Simulation summary

Hf3RhCu2 (P4/mmm, No. 123) was studied in PBEsol, where its enthalpy of formation equals -0.35 eV atom⁻¹.
Within PBEsol, EuAgSeF (P4/nmm, No. 129) is found to have an electronic DOS in a window of about ±0.2 eV centered on the Fermi energy of 2.548 states/eV per atom, a spin polarization P close to the Fermi level of 98.74 % and a maximum local spin moment of 6.711 Bohr magnetons.
Ga3Al2N2P3 (R3m, No. 160) was studied in HSE12s, where its mean atomic volume equals 16.4 Å³/atom.
AgZrRuRh (F-43m, No. 216) was studied in PBEsol, where its mean atomic volume equals 15.9 Å³/atom.
Within r2SCAN, InGa3NP2As (Pmm2, No. 25) (+3% biaxial strain in the (001) plane, other dimensions held) is found to have a theoretical minimum direct energy gap of 0.168 eV.
Within PBEsol+SOC, Rh7Ga (Fm-3m, No. 225) is found to have an electronic DOS in a window of about ±0.2 eV centered on the Fermi energy of 1.056 states/eV per atom.
Al4Si3GeP4 (Cm, No. 8) was studied in r2SCAN, where its static dielectric constant κ equals 10.7.
Within HSE06, TiPt (Cmcm, No. 63) (remark: doubtful: it includes the strain energy of another functional's geometry) is found to have an enthalpy of formation of -1.05 eV atom⁻¹.